First-principles data

Al₄Lu₃LaO₁₂ in Im-3m
functional: PBEsol
cell volume per atom: 10.0 Å³ per atom

TaZr₃Y₃N₈ in R-3m, neutral Taᵢ, calculated in a cell of 60 atoms
functional: r2SCAN
electronic DOS in a window of about ±0.4 eV centered on the Fermi energy: 0.202 states/eV per atom

SrCuZn2Ga in Imm2
functional: r2SCAN
lattice parameter a: 4.299 angstrom
b: 4.319 angstrom
unit cell dimension c: 10.46 angstrom
density: 6.015 g/cc
mean nearest-neighbor separation: 2.654 angstrom
minimum atomic pair distance r_min: 2.481 angstrom

PuSrO₄ in R-3m, Ta_Pu, with 25% tantalum
functional: PBEsol+U
remark: doubtful
electronic DOS in a window of about ±0.4 eV centered on the Fermi energy: 0.213 states/eV per atom
spin polarisation near the Fermi level: 58.64 %

ScMnRh2 in Fm-3m, (110) surface, 4.4 Å film
functional: r2SCAN
computed band gap Eg: 0.00 eV

RuCuAl6 in P2/m, neutral Cu vacancy, 32-atom cell
functional: r2SCAN
mean outward displacement of first-shell atoms from the defect site: -0.033 angstrom
largest atomic shift in the host crystal: 0.106 angstrom

Ta₂Hf₅C₇ in P-1, neutral Bᵢ, 28-atom supercell, elemental reference states
functional: r2SCAN+D3(BJ)-ATM
remark: doubtful: it includes the strain energy of another functional's geometry
formation enthalpy: 3.77 eV

Ga₆P₄AsSb in Pm, neutral V_P (site 2 of 4), calculated in a cell of 24 atoms
functional: vdW-DF-C09
computed occupied-unoccupied gap: 0.000 eV